{"formula": "3R-NbSe₂", "sg": "#160", "case": "S_Se center (site 1 of 2), 1 out of 32", "xc": "PET-MAD-S 1.6 (machine-learned potential)", "remark": "doubtful: it includes the strain energy of another functional's geometry", "energy of substitution [eV]": -0.24}